First-principles data

Q: What does HSE06 give for CuOsBr$_{6}$ (copper osmium bromide) (C2/m)?
A: The calculated band gap is 1.63 eV.

Task: estimate the r²SCAN result for La3Mg2Al (P4/mmm).
Answer: average volume of lanthanum atoms by Bader partitioning 30.0 Å3, average volume of magnesium atoms by Bader partitioning 29.3 Å3 and average volume of aluminum atoms by Bader partitioning 33.2 Å3